Simulation summary

According to r²SCAN, Ag7 Pd1 (space group Fm-3m) (remark: metallic, and in good metals electrons carry most of the heat) has an electronic thermal conductivity from the Wiedemann–Franz law at room temperature of 330 W m-1 K-1, a K/G of 3.22, a vl of 3.88 km/s, a transverse speed of sound of 1.82 km/s, an average speed of sound of 2.05 km/s, a TD of 237 K and a lower limit of lattice thermal conductivity of 0.63 W m-1 K-1. At the r²SCAN level, Ge1 La2 Si1 (space group Amm2) shows a plasma energy ħω_p of 2.82 eV, a Fermi-surface rms average of vF of 4.00 ×10⁵ m/s, a product of resistivity and mean free path of 25.5 ×10⁻¹⁶ Ω m², a minimum plasma frequency of 1.84 eV, an ωp,max of 3.89 eV and a resistivity × MFP along the best axis of 13.9 ×10⁻¹⁶ Ω m². At the r²SCAN level, As4 Co3 La2 Ru1 (space group P-4m2) shows a main component Vzz of the EFG tensor at La of -1.56 ×10²¹ V/m², a La quadrupolar asymmetry parameter ηQ of 0.82, an abs(CQ) for La of 7.78 MHz, a highest-frequency La NQR line of 1.55 MHz, a main component Vzz of the EFG tensor at Ru of -2.65 ×10²¹ V/m² and a Ru quadrupolar asymmetry parameter ηQ of 0.03. According to r²SCAN, As1 C1 Hf1 Ta1 (space group P-6m2) has an abs(CQ) for Ta of 279 MHz, a highest-frequency Ta NQR line of 59.9 MHz and a main component Vzz of the EFG tensor at C of -0.01 ×10²¹ V/m². According to r²SCAN, Mg2 Pd5 (space group C2/c) has an absorption cross section per unit volume of a small sphere in water from 400 to 700 nm of 19 μm²/μm³ and an absorption cross section per unit volume of a small sphere in water from 700 to 1350 nm of 4.9 μm²/μm³. According to r²SCAN, Cu2 Rh1 Sc6 (space group Immm) has an imaginary dielectric function ε2 (interband only) at 0.5 eV of 56, an imaginary dielectric function ε2 (interband only) at 0.75 eV of 45, an imaginary dielectric function ε2 (interband only) at 1 eV of 35, an imaginary dielectric function ε2 (interband only) at 1.25 eV of 29, an imaginary dielectric function ε2 (interband only) at 1.5 eV of 28 and an imaginary dielectric function ε2 (interband only) at 2 eV of 21. According to r²SCAN, Au3 Zr2 (space group I4/mmm) has a distance between the nearest zirconium and gold atoms of 2.89 Å. At the r²SCAN level, Hf1 Ir4 Sc3 (space group I4/mmm) shows a density of states at the Fermi level with spin-orbit coupling of 0.54 per eV per atom and a cohesive energy including spin-orbit coupling of 6.53 eV per atom. At the r²SCAN level, Cu1 Mg1 Sr1 (space group P-62m) shows an average Bader charge of Sr of 1.24 e, an average Bader charge of Mg of 0.89 e and an average Bader charge of Cu of -2.13 e. According to r²SCAN, O6 Sn1 Sr2 Zr1 (space group P21/c) has a distance between the nearest tin and oxygen atoms of 2.06 Å, a distance between the nearest zirconium and oxygen atoms of 2.09 Å and a distance between the nearest strontium and oxygen atoms of 2.53 Å. At the r²SCAN level, Ir1 Mg8 Pt2 (space group C2/m) shows a stiffness coefficient c46 of -1.2 GPa. According to r²SCAN, B4 Gd2 Ir3 Ru2 (space group Fmmm) has a Gd 5d PDOS per atom integrated over occupied states of 2.0, a DOS-weighted average of E − EF over occupied Gd 5d states of -2.92 eV, a Gd 4f PDOS per atom integrated over occupied states of 7.1, a DOS-weighted average of E − EF over occupied Gd 4f states of -5.07 eV, a Ru 4d PDOS per atom integrated over occupied states of 7.2 and a DOS-weighted average of E − EF over occupied Ru 4d states of -2.52 eV.